Computed values

[DFT-PBEsol] Pd3Au3Ga2 in P-62m, (10-10) surface, 18.3 Å thick film: density of states N(E) averaged over approximately EF ± 0.2 eV = 0.381 states/eV per atom
[r2SCAN+SOC] Hf3TiP4 in P3m1, (11-20) surface, 9.0 Å thick film: density of states N(E) averaged over approximately EF ± 0.2 eV = 0.493 states/eV per atom
[PBEsol+SOC] Pu3Ga in Pm-3m, (311) surface, 5.4 Å film (remark: not the ground state): density of states N(E) averaged over approximately EF ± 0.2 eV = 3.795 states/eV per atom, largest on-site spin moment = 5.100 Bohr magnetons, magnitude of the largest atomic orbital magnetic moment = 2.476 Bohr magnetons
[DFT-PBEsol] Mg6In2Ga in P-62m, (10-10) surface, 6.9 Å thick film (remark: doubtful: the k-mesh, or the interpolation on it, may be too coarse): density of states N(E) averaged over approximately EF ± 0.2 eV = 0.281 states/eV per atom
[hybrid DFT (HSE06)] NbRu2Fe in P4/mmm, (1 1 0) surface, 11.0 Å thick film: density of states N(E) averaged over approximately EF ± 0.2 eV = 0.414 states/eV per atom, spin polarisation near the Fermi level = 1.57 %, largest on-site spin moment = 3.656 Bohr magnetons
[DFT-PBEsol] RuZn2Si, (10-10) surface slab, approximately 10 Å thick, indexed in the ordered unit cell, with Co on the outermost Ru sites (remark: doubtful): density of states N(E) averaged over approximately EF ± 0.2 eV = 0.424 states/eV per atom
[DFT-PBEsol] Sr2Ag2PBi in P3m1: density of states N(E) averaged over approximately EF ± 0.2 eV = 0.089 states/eV per atom, G_VRH = 27.27 GPa, Hill Young's modulus EH = 68.42 GPa, c11 = 109.6 GPa, c12 = 52.39 GPa, c13 = 22.14 GPa
[WC] Ti2TaMn3 in P4/mmm, (1 1 0) surface, 8.4 Å thick film (remark: doubtful): density of states N(E) averaged over approximately EF ± 0.2 eV = 1.050 states/eV per atom, spin polarisation near the Fermi level = -47.40 %, largest on-site spin moment = 2.575 Bohr magnetons
[DFT-PBEsol] TiCoNiCu, (110) surface slab, ~8 Å thick, outermost Cu replaced by Mo: density of states N(E) averaged over approximately EF ± 0.2 eV = 0.946 states/eV per atom
[DFT (LDA)] Mn2Al in I4/mmm: density of states N(E) averaged over approximately EF ± 0.2 eV = 0.949 states/eV per atom, ⟨vF⟩ = 2.097 10⁵ m/s
[DFT (r2SCAN)] IrNiSi in P4/nmm, (1 0 0) surface, 12.2 Å thick film: density of states N(E) averaged over approximately EF ± 0.2 eV = 0.762 states/eV per atom
[DFT (r2SCAN)] HfZrTi2N4 in P4mm, (1 1 0) surface, 4.4 Å thick film: density of states N(E) averaged over approximately EF ± 0.2 eV = 0.462 states/eV per atom
[BEEF-vdW] Au2Ag7Ga2 in C2/m, (0 1 0) surface, 12.0 Å thick film: density of states N(E) averaged over approximately EF ± 0.2 eV = 0.336 states/eV per atom
[BEEF-vdW] Mg2YAu in Cmcm: density of states N(E) averaged over approximately EF ± 0.2 eV = 0.635 states/eV per atom
[vdW-DF3-opt2] HfIr2Zn in Fm-3m, (1 1 0) surface, 4.4 Å thick film (remark: doubtful): density of states N(E) averaged over approximately EF ± 0.2 eV = 0.546 states/eV per atom
[GAM] Ca3PdCu in P2_1/m, (0 1 0) surface, 8.3 Å thick film: density of states N(E) averaged over approximately EF ± 0.2 eV = 0.661 states/eV per atom
[LDA (VWN)] Sr3Rh4Zn2, (001) surface slab, approximately 8 Å thick, indexed in the ordered unit cell, with Pt on the outermost Rh sites (remark: doubtful): density of states N(E) averaged over approximately EF ± 0.2 eV = 0.698 states/eV per atom
[hybrid DFT (HSE06)] CaNbRh2 in P4/mmm, (1 1 0) surface, 4.4 Å thick film: density of states N(E) averaged over approximately EF ± 0.2 eV = 0.675 states/eV per atom
[DFT (r2SCAN)] MoAl in P4/nmm, (1 0 0) surface, 8.0 Å thick film: density of states N(E) averaged over approximately EF ± 0.2 eV = 0.850 states/eV per atom
[DFT (r2SCAN)] MgScIr2Ga2 in P-3m1, (11-20) surface, 6.5 Å film: density of states N(E) averaged over approximately EF ± 0.2 eV = 0.419 states/eV per atom
[DFT (r2SCAN)] ScAuIn in P6_3/mmc, (10-10) surface, 4.1 Å thick film: density of states N(E) averaged over approximately EF ± 0.2 eV = 0.592 states/eV per atom
[DFT (r2SCAN)] ScAg8Zn2, (110) surface slab, approximately 8 Å thick, indexed in the ordered unit cell, with Cu on the outermost Ag sites: density of states N(E) averaged over approximately EF ± 0.2 eV = 0.427 states/eV per atom
[hybrid DFT (HSE06)] MgTiTa in P4/nmm, (110) surface, 4.6 Å film: density of states N(E) averaged over approximately EF ± 0.2 eV = 1.036 states/eV per atom
[optB88-vdW] Co3Ga2Ge2 in Immm: density of states N(E) averaged over approximately EF ± 0.2 eV = 0.546 states/eV per atom
[hybrid DFT (HSE06)] ScZnSn in Pnma, (0 0 1) surface, 12.3 Å thick film: density of states N(E) averaged over approximately EF ± 0.2 eV = 0.391 states/eV per atom
[DFT (r2SCAN)] AuAg8, (110) film, about 12 Å thick ({100} on the underlying cubic axes), with Cd for the outermost Ag: density of states N(E) averaged over approximately EF ± 0.2 eV = 0.290 states/eV per atom
[r2SCAN+SOC] ScRuPtSn in I-4m2: density of states N(E) averaged over approximately EF ± 0.2 eV = 0.255 states/eV per atom, ⟨vF⟩ = 7.539 10⁵ m/s
[hybrid DFT (HSE06)] RbCo3O6, (010) surface slab, thickness: approx. 13 Å, indexing: ordered cell: density of states N(E) averaged over approximately EF ± 0.2 eV = 0.080 states/eV per atom, spin polarisation near the Fermi level = -100 %, largest on-site spin moment = 2.139 Bohr magnetons
[DFT (LDA)] Zr3Mn2Zn in P4/mmm, (1 1 0) surface, 9.0 Å thick film: density of states N(E) averaged over approximately EF ± 0.2 eV = 1.243 states/eV per atom, spin polarisation near the Fermi level = -36.95 %, largest on-site spin moment = 1.568 Bohr magnetons
[optB88-vdW] Ca2PtAu in P2_1/m: density of states N(E) averaged over approximately EF ± 0.2 eV = 0.340 states/eV per atom
[LDA (VWN)] TaNi3 in P6_3/mmc, (0001) surface, 8.5 Å thick film: density of states N(E) averaged over approximately EF ± 0.2 eV = 0.671 states/eV per atom
[r2SCAN+rVV10] SnMoSe4 in Cm, 2D sheet, 2 ML: density of states N(E) averaged over approximately EF ± 0.2 eV = 0.363 states/eV per atom